Simulation summary

According to SCAN+rVV10, low quartz (SiO2) has a total-energy difference E − E_C2221 of -18.41 meV per atom.